DFT results

| Formula | Space group | System | Functional | Remark | Result |
|---|---|---|---|---|---|
| clean tungsten (110) surface | - | reaction Et2S → C4H9S* + H* (by C-H scission; Et2S = diethyl sulfide), 1.13 nm² of surface per supercell | RPBE//r²SCAN+rVV10 | not checked against measurements | reaction energy (from the separated reactants to the adsorbed products, with the surface annealed) -1.32 eV |
| Ta₃B₂ | P4/mbm | single-crystalline, (111) top surface, I ∥ [101̄], specularity parameter p = 0 at all surfaces | r²SCAN + a Boltzmann size-effect model | not checked against measurements; its bulk resistivity comes from a calculation that missed its lab check | thin-film resistivity at 295 K (5 nm thick) 25.8 μΩ cm; thin-film resistivity at 295 K (10 nm thick) 18.4 μΩ cm; thin-film resistivity at 295 K (20 nm thick) 14.2 μΩ cm |
| atomic H adsorbed on Ni/Si-terminated NiSi(010) (axes b < a < c) | - | - | optB88-vdW//rev-vdW-DF2 | the same calculation in rev-vdW-DF2 missed its lab check | formation energy (against H2(g)) -0.45 eV |
| free-standing (100) slab of tetragonal (P42/nmc) ZrO₂ with 16 cation layers | - | indices based on a 3.6 × 3.6 × 5.2 Å unit cell, bare surfaces | r²SCAN+rVV10 | not checked against measurements | effective coordination number in cation layer 1 (counted from the surface, mean of both faces) 5.6; effective coordination number in cation layer 2 (counted from the surface, mean of both faces) 6.6; effective coordination number in cation layer 3 (counted from the surface, mean of both faces) 6.0; effective coordination number in cation layer 4 (counted from the surface, mean of both faces) 6.7; effective coordination number in cation layer 5 (counted from the surface, mean of both faces) 6.4; effective coordination number in cation layer 6 (counted from the surface, mean of both faces) 6.7 |
| NH₂-terminated α-cristobalite SiO₂(101) (4.9 NH₂/nm²) | - | reaction NH2* + aniline → NHPh* + NH3, 1.63 nm² of surface per supercell | ωB97M-V//r²SCAN+rVV10 with a CCSD(T) cluster correction | not checked against measurements; the slab has a lower form; the surface is metastable, as it has a lower form | reaction energy (from the separated reactants to the adsorbed products) -0.72 eV; reaction energy (from the separated reactants to the separated products) -0.30 eV; desorption energy of the gaseous product 0.42 eV |
| isolated Cu atom on defective free-standing ML 1T-HfS₂ (one V_S, upper S sublayer) | - | - | RPBE on r²SCAN+rVV10 geometries | not checked against measurements | barrier to pass through the sheet from where it lands (from above) 1.88 eV; barrier to pass through the sheet from where it lands (from below) 0.89 eV |
| Si | Fd-3m | interstitial C at the 90° Shockley partial, Burgers vector 1/6⟨112⟩, line along ⟨110⟩, glide plane (111), core structure: glide set, with the single-period reconstruction, one defect per 15.4 Å of line | dielectric-dependent r²SCAN hybrid on r²SCAN geometries | the same calculation in r2SCAN missed its lab check | binding energy to the dislocation (positive if they attract, charge 0) 2.22 eV |
| rutile TiO2 with 3 Sc for Ti and 1 interstitial Sc in 16 formula units | - | lowest arrangement found, stress-free, space group P1, the ideal rutile cell's axes a ≤ b | LDA | the same calculation in PBEsol on the r2SCAN+rVV10 structure missed its lab check; the rutile cell can't hold a distortion that may lower it | optical permittivity along a 6.04; optical permittivity along b 5.95; optical permittivity along c 7.08 |
| 3-atom Au cluster on Ru(0001), with a full layer of H in fcc hollows | - | lowest-energy structure found, unreacted with the surface | r²SCAN+rVV10 | this method missed its lab check | energy per atom relative to the bulk metal 1.04 eV; binding energy per atom against free atoms (positive if bound) 2.78 eV |
| HgSr | Pm3̄m | r2SCAN-relaxed structure | PBEsol + Boltzmann transport with a constant relaxation time | the same calculation in r2SCAN missed its lab check on Hall coefficients for a constant mean free path | ordinary weak-field Hall coefficient at 295 K (negative if electron-like) 0.475 ×10⁻¹⁰ m³/C |
| 4H-SiC | P6₃mc | O_C-Oᵢ pair, 4H polytype, charge +1, spin 1/2, on the hexagonal site of C, about Cs symmetry, nucleus: Si with 4 C at 1.88 to 1.90 Å, 3.05 Å from the atom with the most spin, mean of 2 alike | r²SCAN on HSE06 geometries | this charge is never the stable one; the isotropic part lacks core polarization | isotropic ²⁹Si hyperfine coupling a -21.7 MHz; axial ²⁹Si hyperfine coupling b (A∥ = a + 2b) -0.83 MHz |
| antipolar orthorhombic HfO₂ (space group Pbca) with substitutional molybdenum at 12.5% of cation sites and charge-compensating vacancies at 6.25% of cation sites | - | fully relaxed, single Hf₂₆Mo₄O₆₄ SQS | r²SCAN+rVV10 | - | effective coordination number of Mo 5.3; mean bond length of Mo 1.921 Å; effective coordination number of Hf 6.7; mean bond length of Hf 2.124 Å; effective coordination number of O 3.1; mean bond length of O 2.085 Å |
| amorphous Si₃N₄ with 4.3×10¹⁴ cm⁻² NH₂ and 4.3×10¹⁴ cm⁻² NH | - | reaction Mo(CO)6 → Mo(CO)5* + CO at a full inhibitor layer of butylamine (bound by BuNH2 → C4H11N*; 1.7 per nm²), less one molecule per cell,, lateral cell area 1.16 nm², under 10 Pa of gas | transition-state theory on ωB97M-V//r²SCAN+rVV10 | not checked against measurements; its edge-sharing tetrahedra may be unusually reactive; one patch of a glass that a learned potential made; the slab has a lower form; with estimated vibrations | log10 of the net rate per site in s⁻¹, ignoring competing reactions (150 °C) -7.1; log10 of the net rate per site in s⁻¹, ignoring competing reactions (250 °C) -5.8; log10 of the net rate per site in s⁻¹, ignoring competing reactions (350 °C) -4.9 |
| polar orthorhombic (Pca21) HfO2 with Pb on 6.25% of the cation sites and compensating vacancies on 3.12% of the O sites | - | stress-free, one quasi-random Hf30Pb2O62 cell, uniform polarization reversal with oxygen crossing the cation planes, through Pbcm | r²SCAN+rVV10 | - | volume per cation site (at the transition state) 32.74 Å³; computed band gap (at the transition state) 3.40 eV |
| GaAs | - | O_As, q = +1 | HSE06 | - | distance from O to Ga (the 3 nearest Ga) 2.02 Å; stretching force constant between O and Ga (the 3 nearest Ga) 3.5 eV/Å²; distance from O to Ga (the 4th nearest Ga) 3.47 Å; stretching force constant between O and Ga (the 4th nearest Ga) -0.6 eV/Å² |
| w-GaN:Sc with Sc at 58.3% of cation sites | - | fully relaxed, single Sc₂₈Ga₂₀N₄₈ SQS | r²SCAN+rVV10 | not checked against measurements | static permittivity perpendicular to c (at fixed strain) 11.48; static permittivity along c (at fixed strain) 20.66 |
| non-crystalline HfO₂ with 6.7 surface OH groups per square nanometer | - | inhibitor layer of (tert-butyl)(dimethylamino)dimethylsilane (bound by SiMe2(tBu)(NMe2) + H* → SiC6H15* + C2H7N), 1.19 nm² of surface per supercell | rev-vdW-DF2//r²SCAN+rVV10 | r2SCAN+rVV10 missed its lab check on layers' densities and losses; one patch of a glass that a learned potential made; this layer may not form | reaction energy per added molecule (from 0 to 0.8 per nm²) -0.94 eV; reaction energy per added molecule (from 0.8 to 1.7 per nm²) -1.07 eV; reaction energy per added molecule (from 1.7 to 2.5 per nm²) 0.27 eV |
| surface reaction CH₂NH₂* → CH₂NH* + H* on the Al-terminated γ-TiAl(110) surface | - | - | r²SCAN+rVV10//rev-vdW-DF2 | not checked against measurements; the slab's lower magnetic state isn't used | reaction energy (each species adsorbed separately) -0.42 eV |
| alpha-Al₂O₃ | - | C_O-Hᵢ pair, charge 0, spin 1/2, about C1 symmetry, nucleus: C with 1 H at 1.09 Å and 4 Al at 1.96 to 2.08 Å, part of the defect and with the most spin | r²SCAN on HSE06 geometries | in a test radical the isotropic part was over 25% off the all-electron value | isotropic ¹³C hyperfine coupling a 98.4 MHz; axial ¹³C hyperfine coupling b (A∥ = a + 2b) 68.7 MHz |
| gaseous RhOBr | - | name: bromooxorhodium | B2GP-PLYP-D3(BJ)//ωB97X-D3(BJ) | not checked against measurements; a ground state's spin is unsure | adiabatic ionization energy 9.79 eV |
| substitutional N at the O site in a-InGaZnO with In:Ga:Zn = 4:1:1 | - | at the position of a host O atom formerly bound to In (2.11 Å), In (2.11 Å) and In (2.11 Å) | HSE06 | a learned potential made the glass; not checked against measurements, and a related check on crystals missed; the RPA puts such levels lower in energy; one site in one model; may include the glass's own relaxation | transition level below conduction band (+1/-1) 0.89 eV |
| non-crystalline InGaZnO₄ carrying 6.9 OH per nm² of surface | - | N atom (bonded to 2 C and Zr; accepting an H bond from O; one of 3 alike) of intact adsorbed Zr(NMe2)4, at a coverage of 0.86/nm² | r²SCAN+rVV10 | one small patch, and a learned potential made the glass; the surface is metastable, as it has a lower form; at best metastable, as a reacted form is lower | shortest bond length N-C 1.46 Å; longest bond length N-C 1.47 Å; bond length N-Zr 2.14 Å; hydrogen-bond length from H to its acceptor (accepted from O) 1.61 Å; height above the adsorbate-free surface's top heavy atom 0.7 Å |
| anatase TiO2 with 1 N for O and 1 interstitial H in 8 formula units | - | lowest arrangement found, stress-free | LDA | the same calculation in r2SCAN+rVV10 missed its lab check; these methods wrongly put other TiO2 phases below rutile | energy relative to the rutile phase -43.1 meV per formula unit |
| regular network O atom close to the interface of amorphous Al₂O₃ on amorphous In₃GaZn₂O₈ | - | 4.2 Å into the amorphous In3GaZn2O8 from interface 2, total charge +1, reaction: O-H → H on another O, sought towards the channel's middle | HISS | one path at one site in one model; not checked against measurements | forward barrier 0.31 eV |